the reaction RuH2(PF3)4(g) → Ru(s) + 4 PF3(g) + H2(g) by rev-vdW-DF2 (remark: this method missed its lab check, putting depositions too far uphill) => electronic contribution to the reaction energy 2.13 eV, reaction Gibbs energy at 200 °C with all gaseous species at partial pressures of 1 bar -1.04 eV, reaction Gibbs energy at 300 °C with all gaseous species at partial pressures of 1 bar -1.64 eV, reaction Gibbs energy at 400 °C with all gaseous species at partial pressures of 1 bar -2.23 eV